Ta6TiVCo4 (Amm2) by r2SCAN meta-GGA => ΔHf -0.1 eV/atom